First-principles data

Within HSE06-D3(BJ)//r2SCAN+rVV10, the reaction Ga(NMe2)2* + F* + Ga(NMe2)3(g) → Ga(NMe2)3* + GaF(NMe2)2(g) at a top Ga atom (originally bonded to 6 F) on six-coordinated surface site of GaF3(01-12) (simulation cell with a 2.01 nm² cross-section parallel to the surface) (remark: not checked against measurements; a state may be metastable) is found to have a reaction energy of the ligand's uptake of -0.70 eV.
Within r2SCAN+rVV10, the reaction Ga(Me2amd)2* + F* + H(Me2amd)(g) → Ga(Me2amd)3* + HF(g) (Me2amd = N,N'-dimethylacetamidinate) at a top Ga atom (originally bonded to 3 N and 3 F) on GaN(0001) with three F for every four top Ga atoms (simulation cell with a 1.40 nm² cross-section parallel to the surface) (remark: not checked against measurements; a state may be metastable; the polar slab has an unscreened field) is found to have a reaction energy of the ligand's uptake of 0.23 eV.
The reaction Hf* + F* + Ga(NMe2)3(g) → Hf(NMe2)* + GaF(NMe2)2(g) at a top Hf atom (originally bonded to 6 F) on amorphous HfOF2 (1.39 nm² cell) was studied in HSE06-D3(BJ)//r2SCAN+rVV10 (remark: not checked against measurements; one site of one small amorphous model), where its reaction energy of the ligand's uptake equals 0.06 eV.
The reaction In(OiPr)* + F* + iPrOH(g) → In(OiPr)2* + HF(g) at a top In atom (originally bonded to 3 O and 3 F) on fluorinated bixbyite In2O3(111), with 3.4 F per nm² (1.78 nm² cell) was studied in HSE06-D3(BJ)//r2SCAN+rVV10 (remark: not checked against measurements), where its reaction energy of the ligand's uptake equals -0.08 eV.
The reaction Al(CH3COO)2* + F* + CH3COOH(g) → Al(CH3COO)3* + HF(g) at the added Al atom (originally bonded to 5 F) on defective α-AlF3(01-12) surface with one AlF3 added as an ad-unit (simulation cell with a 1.92 nm² cross-section parallel to the surface) was studied in rev-vdW-DF2//r2SCAN+rVV10 (remark: not checked against measurements; a state is an ion pair, not a neutral adsorbed molecule; a state may be metastable), where its reaction energy of the ligand's uptake equals 0.16 eV.
The reaction SnI2* + F* + HI(g) → SnI3* + HF(g) at a top Sn atom (originally bonded to 6 F) on SnF4(001) surface (simulation cell with a 1.65 nm² cross-section parallel to the surface) was studied in rev-vdW-DF2//r2SCAN+rVV10 (remark: not checked against measurements; a state may be metastable), where its reaction energy of the ligand's uptake equals -0.25 eV.
The reaction ZrBr3* + F* + HBr(g) → ZrBr4* + HF(g) at the added Zr atom (originally bonded to 6 F) on (100) surface of β-ZrF4 with one ZrF4 unit added (simulation cell with a 1.54 nm² cross-section parallel to the surface) was studied in ωB97M-V//r2SCAN+rVV10 (remark: not checked against measurements; a state may be metastable), where its reaction energy of the ligand's uptake equals 0.55 eV.
The reaction Zr* + pyridine(g) → Zr(py)* (py = pyridine) at a top Zr atom (originally bonded to 6 F) on amorphous ZrF4 (a-ZrF4) (simulation cell with a 1.39 nm² cross-section parallel to the surface) was studied in rev-vdW-DF2//r2SCAN+rVV10 (remark: not checked against measurements; one site of one small amorphous model), where its reaction energy of the ligand's uptake equals -1.39 eV.
The reaction Cu* + PEt3(g) → Cu(PEt3)* at a top Cu atom (originally bonded to 4 Cl) on CuCl2(001) surface (simulation cell with a 1.67 nm² cross-section parallel to the surface) was studied in HSE06-D3(BJ)//r2SCAN+rVV10 (remark: not checked against measurements; a lower magnetic state may exist; a state may be metastable; its electronic state is in doubt), where its reaction energy of the ligand's uptake equals -0.99 eV.
Within r2SCAN+rVV10, the reaction Ni* + Hhfac(g) → Ni(hfac)* + 0.5 H2(g) at the added Ni atom (originally bonded to 3 Ni) on Ni(111) with an adatom (1.30 nm² cell) (remark: not checked against measurements) is found to have a reaction energy of the ligand's uptake of -2.43 eV.
The reaction Ni* + Cl* + H(Me2amd)(g) → Ni(Me2amd)* + HCl(g) (Me2amd = N,N'-dimethylacetamidinate) at the added Ni atom (originally bonded to 4 Cl) on NiCl2(10-14) surface with one added formula unit of NiCl2 (simulation cell with a 1.44 nm² cross-section parallel to the surface) was studied in ωB97M-V//r2SCAN+rVV10 (remark: not checked against measurements), where its reaction energy of the ligand's uptake equals -0.76 eV.
The reaction Y(CF3COO)* + CF3COOH(g) → Y(CF3COO)2* + H* (on O) at a top Y atom (originally bonded to 5 O) on clean (111) surface of bixbyite Y2O3 (simulation cell with a 1.94 nm² cross-section parallel to the surface) was studied in r2SCAN+rVV10 (remark: not checked against measurements; a state may be metastable), where its reaction energy of the ligand's uptake equals -2.06 eV.